{"compound": "monoclinic Ni1 Pt3 Si4", "space_group": "P2_1/m", "method": "r2SCAN", "remark": "without LO-TO splitting", "highest phonon wavenumber at q = 0 (without LO–TO splitting) [1/cm]": 440}
{"compound": "monoclinic F1 O4 Sb3", "space_group": "P2/c", "method": "r2SCAN", "remark": "has imaginary modes; without LO-TO splitting", "highest phonon wavenumber at q = 0 (without LO–TO splitting) [1/cm]": 762}